r²SCAN+rVV10 predicts that one adsorbed Nb atom on an Al(100) substrate (remark: this method missed its lab check on barriers; the adatom is metastable, as it's lower once it enters or rearranges the surface; functionals disagree on its spin) has a barrier for exchange with a surface atom of 0.258 eV.
DFT-PBEsol predicts that one copper adatom on a 1×1 commensurate nickel overlayer two atomic layers thick on Ru(0001) (remark: not checked against measurements; the search for paths was incomplete; the adatom is metastable, as it's lower once it enters or rearranges the surface; a saddle lies slightly off the traced path; it's partly embedded in the top layer; the added element's arrangement is assumed) has a barrier for exchange with a surface atom of 0.161 eV.